a-InGaZnO₄ model prepared by cooling at 270 K/ps, In atom (neighbours O at 2.03, 2.11, 2.14, 2.20 and 2.22 Å; nearest metal In at 3.19 Å; 4.32 Å from the defect) at an O vacancy with one H 3.0 Å away (charge 0; as H on metal; the missing O was bonded to 1 In, 1 Ga and 1 Zn; the metals nearest to the vacant site are Zn at 1.7 Å, In at 2.1 Å, Ga at 2.5 Å, Zn at 3.2 Å and Zn at 3.5 Å) / HSE06 on r2SCAN geometries (remark: not checked against measurements; a learned potential made the glass; this method's Ga and In couplings were 30 to 70% too small in two measured radicals; the isotropic part lacks core polarization; this form is never the stable one in HSE06) / isotropic ¹¹⁵In hyperfine coupling 51.4 MHz / principal ¹¹⁵In hyperfine value (smallest in size) 49.8 MHz / principal ¹¹⁵In hyperfine value (middle in size) 50.1 MHz / principal ¹¹⁵In hyperfine value (largest in size) 54.4 MHz
amorphous In-Ga-Zn oxide (In:Ga:Zn = 5:1:6), In atom (neighbours O at 2.04, 2.08, 2.12, 2.25 and 2.25 Å; nearest metal Zn at 3.03 Å; 4.82 Å from the defect) at an O vacancy holding one H (charge 0; as H on metal; the missing O was bonded to 2 In and 2 Zn; nearest metals In at 1.6 Å, In at 2.1 Å, Zn at 2.3 Å, Zn at 3.1 Å and Zn at 3.5 Å) / LAK on r2SCAN geometries (remark: not checked against measurements; a learned potential made the glass; it may ionize in a larger cell; the isotropic part lacks core polarization; this form is never the stable one in HSE06) / isotropic ¹¹⁵In hyperfine coupling 76.4 MHz / principal ¹¹⁵In hyperfine value (smallest in size) 74.1 MHz / principal ¹¹⁵In hyperfine value (middle in size) 74.1 MHz / principal ¹¹⁵In hyperfine value (largest in size) 81.1 MHz
amorphous In-Ga-Zn-O (In:Ga:Zn = 3:1:1), In atom (neighbours O at 2.06, 2.09, 2.10, 2.12 and 2.18 Å; nearest metal In at 3.19 Å; 2.17 Å from the defect) at an O vacancy with one H 2.9 Å away (charge 0; as H on metal; the missing O was bonded to 2 In, 1 Ga and 1 Zn; the metals nearest to the vacant site are Ga at 1.6 Å, In at 2.2 Å, In at 2.3 Å, Zn at 2.4 Å and Ga at 3.2 Å) / DFT (r2SCAN) (remark: not checked against measurements; a learned potential made the glass; the structure isn't a minimum in HSE06; it may ionize in a larger cell; this method's Ga and In couplings were 30 to 70% too small in two measured radicals; the isotropic part lacks core polarization; this form is never the stable one in HSE06) / isotropic ¹¹⁵In hyperfine coupling 77.8 MHz / principal ¹¹⁵In hyperfine value (smallest in size) 71.2 MHz / principal ¹¹⁵In hyperfine value (middle in size) 73.2 MHz / principal ¹¹⁵In hyperfine value (largest in size) 89.1 MHz
amorphous In-Ga-Zn-O (In:Ga:Zn = 1:1:2), In atom (neighbours O at 2.06, 2.13, 2.15 and 2.23 Å; H at 1.93 Å; nearest metal Zn at 3.03 Å; 1.93 Å from the defect) at an O vacancy holding one H (charge 0; as H on metal; the missing O was bonded to 2 In and 2 Zn; nearest metals In at 2.0 Å, Zn at 2.1 Å, In at 2.2 Å, Zn at 2.2 Å and Zn at 3.5 Å) / LAK on r2SCAN geometries (remark: not checked against measurements; a learned potential made the glass; the isotropic part lacks core polarization; this form is never the stable one in HSE06) / isotropic ¹¹⁵In hyperfine coupling 227 MHz / principal ¹¹⁵In hyperfine value (smallest in size) 212 MHz / principal ¹¹⁵In hyperfine value (middle in size) 215 MHz / principal ¹¹⁵In hyperfine value (largest in size) 253 MHz
amorphous In-Ga-Zn-O (In:Ga:Zn = 2:3:1), In atom (neighbours O at 2.02, 2.09, 2.10, 2.11 and 2.48 Å; nearest metal Ga at 3.13 Å; 5.6 Å from the defect) at an O vacancy holding one H (charge 0; as H on metal; the missing O was bonded to 1 In, 2 Ga and 1 Zn; nearest metals Ga at 1.9 Å, Zn at 2.1 Å, Ga at 2.5 Å, In at 2.7 Å and Ga at 3.3 Å) / HSE06 on r2SCAN geometries (remark: not checked against measurements; a learned potential made the glass; it may ionize in a larger cell; this method's Ga and In couplings were 30 to 70% too small in two measured radicals; the isotropic part lacks core polarization; this form is never the stable one in HSE06) / isotropic ¹¹⁵In hyperfine coupling 180 MHz / principal ¹¹⁵In hyperfine value (smallest in size) 175 MHz / principal ¹¹⁵In hyperfine value (middle in size) 175 MHz / principal ¹¹⁵In hyperfine value (largest in size) 188 MHz
amorphous In-Ga oxide (In:Ga = 3:1), In atom (neighbours O at 2.09, 2.16, 2.20, 2.27, 2.27 and 2.27 Å; nearest metal Ga at 3.25 Å; 5.6 Å from the defect) at an O vacancy holding one H (charge 0; as H on metal; the missing O was bonded to 2 In and 1 Ga; nearest metals In at 2.0 Å, Ga at 2.2 Å, Ga at 2.9 Å, In at 3.3 Å and In at 3.6 Å) / DFT (r2SCAN) (remark: not checked against measurements; a learned potential made the glass; it may ionize in a larger cell; this method's Ga and In couplings were 30 to 70% too small in two measured radicals; the isotropic part lacks core polarization; this form is never the stable one in HSE06) / isotropic ¹¹⁵In hyperfine coupling 176 MHz / principal ¹¹⁵In hyperfine value (smallest in size) 174 MHz / principal ¹¹⁵In hyperfine value (middle in size) 174 MHz / principal ¹¹⁵In hyperfine value (largest in size) 179 MHz
amorphous In-Ga-Zn-O (In:Ga:Zn = 1:3:6), In atom (neighbours O at 2.06, 2.12, 2.14, 2.21 and 2.28 Å; nearest metal Ga at 3.01 Å; 2.59 Å from the defect) at an O vacancy holding one H (charge 0; as H on metal; the missing O was bonded to 3 In and 1 Zn; nearest metals Zn at 2.3 Å, In at 2.3 Å, In at 2.3 Å, In at 2.6 Å and In at 3.0 Å) / HSE06 on r2SCAN geometries (remark: not checked against measurements; a learned potential made the glass; it may ionize in a larger cell; this method's Ga and In couplings were 30 to 70% too small in two measured radicals; the isotropic part lacks core polarization; this form is never the stable one in HSE06) / isotropic ¹¹⁵In hyperfine coupling 423 MHz / principal ¹¹⁵In hyperfine value (smallest in size) 416 MHz / principal ¹¹⁵In hyperfine value (middle in size) 418 MHz / principal ¹¹⁵In hyperfine value (largest in size) 434 MHz
amorphous In-Ga-Zn-O (In:Ga:Zn = 4:1:1), In atom (neighbours O at 2.09, 2.13, 2.15, 2.20 and 2.26 Å; nearest metal Zn at 3.15 Å; 2.28 Å from the defect) at an O vacancy with one H 2.9 Å away (charge 0; as H on metal; the missing O was bonded to 3 In and 1 Zn; the metals nearest to the vacant site are In at 2.1 Å, In at 2.2 Å, Zn at 2.3 Å, In at 2.3 Å and In at 3.6 Å) / DFT (r2SCAN) (remark: not checked against measurements; a learned potential made the glass; it may ionize in a larger cell; this method's Ga and In couplings were 30 to 70% too small in two measured radicals; the isotropic part lacks core polarization; this form is never the stable one in HSE06) / isotropic ¹¹⁵In hyperfine coupling 225 MHz / principal ¹¹⁵In hyperfine value (smallest in size) 221 MHz / principal ¹¹⁵In hyperfine value (middle in size) 221 MHz / principal ¹¹⁵In hyperfine value (largest in size) 233 MHz
indium gallium oxide (amorphous, 1 In per 5 Ga), In atom (neighbours O at 2.08, 2.09, 2.15, 2.23, 2.38 and 2.40 Å; nearest metal Ga at 2.96 Å; 6.86 Å from the defect) at an O vacancy holding one H (charge 0; as H on metal; the missing O was bonded to 3 Ga; nearest metals Ga at 2.1 Å, Ga at 2.3 Å, Ga at 2.5 Å, Ga at 3.2 Å and In at 3.4 Å) / DFT (r2SCAN) (remark: not checked against measurements; a learned potential made the glass; this method's Ga and In couplings were 30 to 70% too small in two measured radicals; the isotropic part lacks core polarization; this form is never the stable one in HSE06) / isotropic ¹¹⁵In hyperfine coupling 53.3 MHz / principal ¹¹⁵In hyperfine value (smallest in size) 52.6 MHz / principal ¹¹⁵In hyperfine value (middle in size) 52.7 MHz / principal ¹¹⁵In hyperfine value (largest in size) 54.4 MHz
amorphous In-Ga-Zn-O (In:Ga:Zn = 3:1:2), In atom (neighbours O at 2.06, 2.10, 2.13, 2.13 and 2.17 Å; nearest metal Zn at 2.87 Å; 6.23 Å from the defect) at an O vacancy holding one H (charge 0; as H on metal; the missing O was bonded to 2 In and 1 Ga; nearest metals Ga at 1.8 Å, In at 2.4 Å, In at 2.5 Å, Ga at 3.1 Å and Zn at 3.2 Å) / HSE06 on r2SCAN geometries (remark: not checked against measurements; a learned potential made the glass; it may ionize in a larger cell; this method's Ga and In couplings were 30 to 70% too small in two measured radicals; the isotropic part lacks core polarization; this form is never the stable one in HSE06) / isotropic ¹¹⁵In hyperfine coupling 86.0 MHz / principal ¹¹⁵In hyperfine value (smallest in size) 84.0 MHz / principal ¹¹⁵In hyperfine value (middle in size) 84.0 MHz / principal ¹¹⁵In hyperfine value (largest in size) 91.0 MHz
amorphous In-Ga-Zn-O (In:Ga:Zn = 1:2:1), In atom (neighbours O at 2.09, 2.14, 2.14 and 2.14 Å; nearest metal Ga at 3.13 Å; 1.73 Å from the defect) with the most spin in its sphere at an O vacancy with one H 3.7 Å away (charge 0; as H on metal; the missing O was bonded to 1 In and 2 Ga; the metals nearest to the vacant site are In at 1.7 Å, Ga at 1.8 Å, In at 2.7 Å, Ga at 2.8 Å and Ga at 3.2 Å) / LAK on r2SCAN geometries (remark: not checked against measurements; a learned potential made the glass; it may ionize in a larger cell; the isotropic part lacks core polarization; this form is never the stable one in HSE06) / isotropic ¹¹⁵In hyperfine coupling 2169 MHz / principal ¹¹⁵In hyperfine value (smallest in size) 2104 MHz / principal ¹¹⁵In hyperfine value (middle in size) 2107 MHz / principal ¹¹⁵In hyperfine value (largest in size) 2297 MHz
amorphous In-Ga-Zn oxide (In:Ga:Zn = 5:1:3), In atom (neighbours O at 2.02, 2.09, 2.24 and 2.28 Å; nearest metal Zn at 3.17 Å; 1.91 Å from the defect) at an O vacancy with one H 2.3 Å away (charge 0; as H on metal; the missing O was bonded to 3 In and 1 Zn; the metals nearest to the vacant site are In at 1.9 Å, In at 2.0 Å, In at 2.7 Å, Zn at 2.7 Å and In at 3.4 Å) / LAK on r2SCAN geometries (remark: not checked against measurements; a learned potential made the glass; the structure isn't a minimum in HSE06; the isotropic part lacks core polarization; this form is never the stable one in HSE06) / isotropic ¹¹⁵In hyperfine coupling 1176 MHz / principal ¹¹⁵In hyperfine value (smallest in size) 1110 MHz / principal ¹¹⁵In hyperfine value (middle in size) 1115 MHz / principal ¹¹⁵In hyperfine value (largest in size) 1304 MHz
amorphous In-Zn oxide (In:Zn = 1:2), In atom (neighbours O at 2.05, 2.11, 2.13, 2.22 and 2.24 Å; nearest metal Zn at 3.06 Å; 4.64 Å from the defect) at an O vacancy with one H 2.7 Å away (charge 0; as H on metal; the missing O was bonded to 1 In and 3 Zn; the metals nearest to the vacant site are Zn at 1.8 Å, Zn at 1.9 Å, Zn at 1.9 Å, In at 2.6 Å and In at 2.9 Å) / LAK on r2SCAN geometries (remark: not checked against measurements; a learned potential made the glass; it may ionize in a larger cell; the isotropic part lacks core polarization; this form is never the stable one in HSE06) / isotropic ¹¹⁵In hyperfine coupling 86.0 MHz / principal ¹¹⁵In hyperfine value (smallest in size) 85.0 MHz / principal ¹¹⁵In hyperfine value (middle in size) 86.0 MHz / principal ¹¹⁵In hyperfine value (largest in size) 87.0 MHz
amorphous In-Ga-Zn-O (In:Ga:Zn = 2:1:2), In atom (neighbours O at 2.16, 2.22, 2.27 and 2.30 Å; nearest metal In at 3.10 Å; 3.08 Å from the defect) with the most spin in its sphere at an O vacancy holding one H (charge 0; as H on metal; the missing O was bonded to 1 In and 3 Zn; nearest metals Zn at 1.8 Å, Zn at 2.3 Å, Zn at 2.3 Å, In at 3.1 Å and Zn at 3.6 Å) / DFT (r2SCAN) (remark: not checked against measurements; a learned potential made the glass; this method's Ga and In couplings were 30 to 70% too small in two measured radicals; the isotropic part lacks core polarization; this form is never the stable one in HSE06) / isotropic ¹¹⁵In hyperfine coupling 5479 MHz / principal ¹¹⁵In hyperfine value (smallest in size) 5392 MHz / principal ¹¹⁵In hyperfine value (middle in size) 5397 MHz / principal ¹¹⁵In hyperfine value (largest in size) 5650 MHz
amorphous In-Ga-Zn-O (In:Ga:Zn = 1:4:1), In atom (neighbours O at 2.02, 2.05, 2.10, 2.13 and 2.59 Å; nearest metal Ga at 3.15 Å; 7.07 Å from the defect) at an O vacancy holding one H (charge 0; as H on metal; the missing O was bonded to 1 In, 1 Ga and 1 Zn; nearest metals Zn at 2.3 Å, Ga at 2.4 Å, In at 2.6 Å, Ga at 2.9 Å and Zn at 3.1 Å) / LAK on r2SCAN geometries (remark: not checked against measurements; a learned potential made the glass; the isotropic part lacks core polarization; this form is never the stable one in HSE06) / isotropic ¹¹⁵In hyperfine coupling 50.8 MHz / principal ¹¹⁵In hyperfine value (smallest in size) 49.6 MHz / principal ¹¹⁵In hyperfine value (middle in size) 50.0 MHz / principal ¹¹⁵In hyperfine value (largest in size) 52.9 MHz
indium zinc oxide (amorphous, 2 In per 1 Zn), In atom (neighbours O at 2.05, 2.08 and 2.13 Å; nearest metal Zn at 3.13 Å; 3.08 Å from the defect) with the most spin in its sphere at an O vacancy holding one H (charge 0; as H on metal; the missing O was bonded to 2 In and 2 Zn; nearest metals Zn at 1.8 Å, Zn at 2.1 Å, In at 2.5 Å, In at 2.8 Å and In at 3.1 Å) / DFT (r2SCAN) (remark: not checked against measurements; a learned potential made the glass; it may ionize in a larger cell; this method's Ga and In couplings were 30 to 70% too small in two measured radicals; the isotropic part lacks core polarization; this form is never the stable one in HSE06) / isotropic ¹¹⁵In hyperfine coupling 3968 MHz / principal ¹¹⁵In hyperfine value (smallest in size) 3889 MHz / principal ¹¹⁵In hyperfine value (middle in size) 3891 MHz / principal ¹¹⁵In hyperfine value (largest in size) 4124 MHz
amorphous In-Ga-Zn-O (In:Ga:Zn = 1:1:4), In atom (neighbours O at 2.10, 2.11, 2.12, 2.15 and 2.23 Å; nearest metal Zn at 2.98 Å; 4.83 Å from the defect) at an O vacancy holding one H (charge 0; as H on metal; the missing O was bonded to 1 Ga and 2 Zn; nearest metals Zn at 1.7 Å, Ga at 1.8 Å, Zn at 2.1 Å, Zn at 3.1 Å and Zn at 3.2 Å) / LAK on r2SCAN geometries (remark: not checked against measurements; a learned potential made the glass; it may ionize in a larger cell; the isotropic part lacks core polarization; this form is never the stable one in HSE06) / isotropic ¹¹⁵In hyperfine coupling 122 MHz / principal ¹¹⁵In hyperfine value (smallest in size) 120 MHz / principal ¹¹⁵In hyperfine value (middle in size) 120 MHz / principal ¹¹⁵In hyperfine value (largest in size) 128 MHz
amorphous In-Ga-Zn-O (In:Ga:Zn = 2:1:3), In atom (neighbours O at 2.20, 2.20, 2.24, 2.28 and 2.37 Å; nearest metal Zn at 2.99 Å; 2.13 Å from the defect) with the most spin in its sphere at an O vacancy with one H 2.9 Å away (charge 0; as H on metal; the missing O was bonded to 3 In; the metals nearest to the vacant site are In at 2.1 Å, In at 2.5 Å, In at 2.6 Å, Ga at 2.7 Å and Ga at 3.1 Å) / LAK on r2SCAN geometries (remark: not checked against measurements; a learned potential made the glass; the structure isn't a minimum in HSE06; it may ionize in a larger cell; the isotropic part lacks core polarization; this form is never the stable one in HSE06) / isotropic ¹¹⁵In hyperfine coupling 4769 MHz / principal ¹¹⁵In hyperfine value (smallest in size) 4692 MHz / principal ¹¹⁵In hyperfine value (middle in size) 4695 MHz / principal ¹¹⁵In hyperfine value (largest in size) 4922 MHz